Simulation summary

PtTeS/CdPSe3 heterobilayer / r²SCAN+rVV10 with HSE06 band edges (remark: this method failed a lab check: barrier for holes) / VBM of CdPSe3 relative to PtTeS 0.124 eV
WTeS/MoSeTe heterobilayer / r²SCAN+rVV10 with HSE06 band edges (remark: this method failed a lab check: barrier for holes) / VBM of MoSeTe relative to WTeS 0.951 eV
MoTe2/ZrSe3 heterobilayer / r²SCAN+rVV10 with HSE06 band edges (remark: this method failed a lab check: barrier for holes) / VBM of ZrSe3 relative to MoTe2 -0.670 eV
Mo0.75W0.25S2 on MoSe2 / r²SCAN+rVV10 with HSE06 band edges (remark: this method failed a lab check: barrier for holes) / VBM of MoSe2 relative to Mo0.75W0.25S2 0.541 eV